Simulation summary

A C atom (in CO2; bonded to 2 O, and to O of the surface) of reacted CO2 (inserted into a surface Si-O bond) on dried amorphous SiO2, with strained, exposed Si and 1.4 free OH per nm² (coverage 0.69 per nm²) was studied in PBEsol ΔSCF on r²SCAN+rVV10 geometries (remark: not checked against measurements; one small patch, and a learned potential made the glass; the surface is metastable, as it has a lower form; other products may be lower; less sure, as electrons probably drifted into a level that the hole pulls down), where its core-level C 1s binding-energy shift (relative to C bonded to 2 O in gaseous CO2) equals -1.22 eV.